First-principles data

Compound, Case, Method, Remark, Result
Al(CH₃)₂Cl/W(110) adsorption system, -, RPBE//rev-vdW-DF2, "the same calculation in rev-vdW-DF2 missed its lab check; some starts fell apart, so it may be short-lived", "adsorption energy, with more negative values meaning stronger binding -0.99 eV; formation energy w.r.t. Al(s) + CH₄(g) + HCl(g) + H₂(g) -0.74 eV"
HfCl₄ on α-quartz SiO₂(0001) with 9.7 F per nm², "coverage 0.70 per nm², intact", r2SCAN+rVV10, not checked against measurements, Ead (negative values indicate attraction to the surface) -0.47 eV
monatomic chlorine adsorbed on the (110) facet of NiAl terminated by both Al and Ni after uptake of 10.7 oxygen adatoms per square nanometer, 0.94 nm² cell, RPBE//rev-vdW-DF2, the same calculation in rev-vdW-DF2 missed its lab check on clean surfaces; the surface itself rearranges, "adsorption energy, with more negative values meaning stronger binding -2.58 eV; ΔE_ads relative to the clean surface (positive = weaker adsorption) 0.20 eV"
AlHI2 adsorbed on Al/Rh-terminated RhAl(110), -, optB88-vdW//rev-vdW-DF2, "the same calculation in rev-vdW-DF2 missed its lab check; a bond is so stretched that an adsorbate may be little more than its pieces; some starts fell apart, so it may be short-lived", "adsorption energy, with more negative values meaning stronger binding -2.94 eV; reaction energy of formation from solid aluminum, gaseous HI and gaseous H₂ -4.58 eV"